Simulation summary

1. bare amorphous HfO2 substrate, reaction Hf(MeCp)2Me(OMe) → Hf(MeCp)2(OMe)* + Me* (Hf(MeCp)2Me(OMe) = methoxo(methyl)bis(methylcyclopentadienyl)hafnium), A = 1.19 nm², P = 10 Pa: transition-state theory on ωB97M-V//r²SCAN+rVV10 (remark: r2SCAN+rVV10 missed its lab check on sticking probabilities; crowded by its periodic images; no saddle was found; one patch of a glass that a learned potential made; the adsorbed molecule has a nearly broken bond) log10(forward TOF / s⁻¹) at 250 °C, without the back reaction 4.1